[r²SCAN] lateral Y diffusion within the coincidence-lattice interface of Rh(111) on Ti-terminated TiN(111), matched at 16:13 surface cells, rotated by 13.9°, TiN strained by -0.4% and -0.4% (remark: this method missed its lab check; an idealized interface): E(substitutional Y) − E(most stable Y state there) = 0.00 eV, ΔE(Y_Rh–V_Rh) vs. the lowest-energy Y configuration there = 0.94 eV
[r²SCAN] yttrium interfacial diffusion at the coincidence-lattice interface of Rh(111) against Al-terminated Al2O3(0001) in its α phase, matched at 3:1 surface cells, rotated by 30°, Al2O3 strained by -2.2% and -2.2% (remark: this method missed its lab check; an idealized interface; the cell's two interfaces act on each other across the thin layer): E(substitutional Y) − E(most stable Y state there) = 0.10 eV, ΔE(Y_Rh–V_Rh) vs. the lowest-energy Y configuration there = 0.00 eV